Computed values

Q: What does r²SCAN give for BiSbGeO5 (Cm) (+2.4% uniaxial strain along [001])?
A: The cell volume per atom is 14.8 Å^3/atom.

Task: estimate the HSE06 result for Cu₂TlAlSe₃S (P1).
Answer: cell volume per atom 22.9 Å^3/atom

Task: estimate the PET-OMAD-S (machine-learned potential) result for CuAgZnSnS4 (I-4).
Answer: lowest optical phonon frequency at Γ (imaginary shown as negative) 54.18 cm⁻¹

Task: estimate the PBEsol+D3(BJ) result for Cs₄BaSr₃Bi₄ (I4̄2m) (under biaxial strain of -0.8% in the (001) plane).
Answer: calculated lowest direct band-gap energy E_dir 0.650 eV